Calculations on Ta2Ru2VN5 in P-6m2, No. 187 with PBEsol yield a V/N of 10.0 A^3/atom.
Calculations on Mg2Sn4Se5Te in P3m1, No. 156 with r2SCAN yield a calculated density of 5.521 g cm⁻³, a mean nearest-neighbour (NN) spacing of 2.898 angstrom, an a of 4.189 angstrom, a c-axis lattice parameter of 20.70 angstrom and an average nearest-neighbor distance at the 6-coordinate Mg site of 2.862 angstrom.